{"compound": "orthorhombic YScO3", "space_group": "Pnma, orthorhombic", "system": "niobium incorporated on the yttrium sublattice (Nb_{Y}), 25% Nb doping", "method": "PBEsol+SOC", "cell spin magnetic moment [μ_B]": 1.993, "highest spin moment of any atom [μ_B]": 1.301, "largest magnitude of the atomic orbital moment μL [μ_B]": 0.051}
{"compound": "rhombohedral Ba3W2O9", "space_group": "R-3c, rhombohedral", "system": "gadolinium incorporated on the barium sublattice (Gd_{Ba}), 1/6 substitution", "method": "PBEsol", "cell spin magnetic moment [μ_B]": 6, "highest spin moment of any atom [μ_B]": 6.692}
{"compound": "monoclinic YBiO3", "space_group": "C2/c, monoclinic", "system": "zinc incorporated on the bismuth sublattice (Zn_{Bi}), 1/8 substitution", "method": "r2SCAN", "cell spin magnetic moment [μ_B]": 1, "highest spin moment of any atom [μ_B]": 0.299}
{"compound": "rhombohedral CdRhF6", "space_group": "R-3, rhombohedral", "system": "neutral cadmium-site vacancy (V_{Cd}), 32 atoms per supercell", "method": "LDA", "cell spin magnetic moment [μ_B]": 6, "highest spin moment of any atom [μ_B]": 0.942}
{"compound": "rhombohedral RbScIn2Cl6", "space_group": "R3, rhombohedral", "system": "neutral scandium-on-indium antisite (Sc_{In}) (site 2 of 2), 40 atoms per supercell", "method": "optB88-vdW", "cell spin magnetic moment [μ_B]": 1.997, "highest spin moment of any atom [μ_B]": 0.552}
{"compound": "PbCl2", "space_group": "Fm-3m", "system": "neutral Cl interstitial, 24-atom cell", "method": "LDA", "remark": "doubtful", "cell spin magnetic moment [μ_B]": 0.000, "highest spin moment of any atom [μ_B]": 0.000}
{"compound": "tetragonal Ag2ZnCl4", "space_group": "I-4, tetragonal", "system": "gallium incorporated on the zinc sublattice (Ga_{Zn}), 1/5 substitution", "method": "PBEsol", "cell spin magnetic moment [μ_B]": 0.926, "highest spin moment of any atom [μ_B]": 0.254}
{"compound": "tetragonal AgCuCdGeSe4", "space_group": "I-4, tetragonal", "system": "nickel incorporated on the silver sublattice (Ni_{Ag}), 1/4 substitution", "method": "PBEsol", "remark": "doubtful: the moment doesn't fit the electron count, so bands are partly filled on this k-mesh", "cell spin magnetic moment [μ_B]": 0.883, "highest spin moment of any atom [μ_B]": 0.556}
{"compound": "trigonal Cd4Zn2S3Te3", "space_group": "P3m1, trigonal", "system": "indium incorporated on the cadmium sublattice (In_{Cd}) (site 2 of 4), 1/12 substitution", "method": "MS0", "remark": "doubtful: the moment doesn't fit the electron count, so bands are partly filled on this k-mesh", "cell spin magnetic moment [μ_B]": 0.778, "highest spin moment of any atom [μ_B]": 0.217}
{"compound": "wolframite-type NiMoO4", "space_group": "P2/c, monoclinic", "system": "calcium incorporated on the molybdenum sublattice (Ca_{Mo}), 1/4 substitution", "method": "r2SCAN+rVV10", "remark": "not the ground state", "cell spin magnetic moment [μ_B]": 4, "highest spin moment of any atom [μ_B]": 0.983}
{"compound": "triclinic SiO2", "space_group": "P1, triclinic", "system": "iron incorporated on the silicon sublattice (Fe_{Si}) (site 4 of 4), 1/8 substitution", "method": "LDA", "cell spin magnetic moment [μ_B]": 4, "highest spin moment of any atom [μ_B]": 2.985}
{"compound": "rhombohedral Al4B3P3As4", "space_group": "R3m, rhombohedral", "system": "neutral arsenic-site vacancy (V_{As}) (site 3 of 4), 56 atoms per supercell", "method": "r2SCAN", "cell spin magnetic moment [μ_B]": 1, "highest spin moment of any atom [μ_B]": 0.376}